Calculated properties

## ZrTe (#187), Zr-site Ca, 25% Ca-doped
r2SCAN meta-GGA results
density of states N(E) averaged over approximately EF ± 0.4 eV: 0.675 states/eV per atom

## La2CuZn4Al3 (#115), neutral Cu-on-Al antisite (5-fold site), 30-atom host supercell
vdW-DF2 results
density of states N(E) averaged over approximately EF ± 0.4 eV: 0.545 states/eV per atom

## Hf2Zr2TiN5 (I4mm), neutral Hf vacancy (site 1 of 2), 50-atom cell
DFT (PBEsol) results
density of states N(E) averaged over approximately EF ± 0.4 eV: 0.329 states/eV per atom

## Zr7C3N4 (Cm), P substituting for N (site 2 of 4), 1 in 12
HSE06 hybrid DFT results
density of states N(E) averaged over approximately EF ± 0.4 eV: 0.200 states/eV per atom

## GdCu5 (F-43m)
DFT (PBEsol) results
density of states N(E) averaged over approximately EF ± 0.4 eV: 0.485 states/eV per atom
spin polarization ratio near the Fermi energy: -10.03 %
max. atomic spin moment ms: 6.822 Bohr magnetons

## Sr3TaTi2O9 (#164), neutral Sr vacancy (site 2 of 2), 30-atom host supercell
r2SCAN meta-GGA results
density of states N(E) averaged over approximately EF ± 0.4 eV: 0.000 states/eV per atom

## Ti2MoSb (#123)
OFR2 results
density of states N(E) averaged over approximately EF ± 0.4 eV: 0.689 states/eV per atom

## Y5Ge3 (#193)
DFT-LDA results
density of states N(E) averaged over approximately EF ± 0.4 eV: 0.653 states/eV per atom

## ordered Ta0.5Nb0.5Ru2Rh (#25)
r2SCAN meta-GGA results
density of states N(E) averaged over approximately EF ± 0.4 eV: 0.906 states/eV per atom

## pyrite IrO2, Ir-site As, 1-in-16 replacement
r2SCAN meta-GGA results
density of states N(E) averaged over approximately EF ± 0.4 eV: 0.547 states/eV per atom

## CrTi2MoN4 (#156)
mBEEF results
density of states N(E) averaged over approximately EF ± 0.4 eV: 0.587 states/eV per atom

## UScS3 (#63)
DFT-LDA results
density of states N(E) averaged over approximately EF ± 0.4 eV: 1.427 states/eV per atom
spin polarization ratio near the Fermi energy: 79.48 %
max. atomic spin moment ms: 1.979 Bohr magnetons

## TiNi2Si3 (I4/mmm), Pd substituting for Ni (5-fold site), 1 in 16
TM results
density of states N(E) averaged over approximately EF ± 0.4 eV: 0.454 states/eV per atom

## ScZr3N4 (#221)
LAK results
density of states N(E) averaged over approximately EF ± 0.4 eV: 0.299 states/eV per atom

## Ta6Cr5Mn (#71)
HSE06 hybrid DFT results
density of states N(E) averaged over approximately EF ± 0.4 eV: 0.784 states/eV per atom

## CrPd6Sn (#123), neutral Pd-on-Cr antisite, 32-atom host supercell
DFT-LDA results
density of states N(E) averaged over approximately EF ± 0.4 eV: 1.027 states/eV per atom
spin polarization ratio near the Fermi energy: 30.19 %
M_tot per cell: 8.464 Bohr magnetons
max. atomic spin moment ms: 2.871 Bohr magnetons